Q: What does DFT (r2SCAN) give for trigonal KSr<sub>4</sub>P<sub>2</sub>I<sub>3</sub> (P-3m1)?
A: The volume per atom is 36.3 Å3/atom.

Q: What does r2SCAN+rVV10 give for tetragonal NdOI (P4/nmm)?
A: The volume per atom is 25.4 Å3/atom.

Q: What does DFT (r2SCAN) give for tetragonal Na<sub>2</sub>YIr<sub>4</sub>Si<sub>4</sub> (sodium yttrium iridium silicide) (I4/mmm)?
A: The volume per atom is 17.8 Å3/atom.

Task: estimate the hybrid DFT (HSE06) result for triclinic Sr<sub>7</sub>Sn<sub>23</sub>Sb<sub>2</sub>O<sub>32</sub> (P1).
Answer: volume per atom 19.0 Å3/atom